Computed values

V2FeB6 (space group R-3m) / r²SCAN / density ρ: 5.29 g cm⁻³ / signed distance to the hull of all other phases (positive above): 29 meV per atom / energy of cohesion: 6.23 eV/atom / electronic DOS g(EF): 0.33 per eV per atom
LaPtH₅ (space group P2₁) / r²SCAN / density ρ: 7.64 g cm⁻³ / signed distance to the hull of all other phases (positive above): 15 meV per atom / energy of cohesion: 3.56 eV/atom